Crystal, Case, Functional, Transition-state interatomic distance of the Si–Ge bond made in the reaction [Å], Transition-state interatomic distance of the H–Ge bond made in the reaction [Å], d(Si–H) at the TS (bond cleaved) [Å], Lower bound on the imaginary mode frequency at the first-order saddle point [cm⁻¹]
clean Ge(001)-2x1, "reaction Si2H6(g) → Si2H5* + H* (dissociative adsorption) at neighbouring atoms of two dimers in one row (bare Ge and bare Ge), 2.56 nm² cell", r²SCAN+rVV10, 2.73, 1.80, 1.75, 231